Simulation summary

Formula & Symmetry & Case & Method & Result \\
\hline
Li2ZnSe2 & Pmn21 & (101) surface & r2SCAN+rVV10 & surface energy per unit area 0.49 J/m² \\
AlVO₄ & P3₁21, #152 & - & r2SCAN+U & calculated density 2.54 g/cc; formation energy with respect to competing phases 32 meV atom⁻¹ \\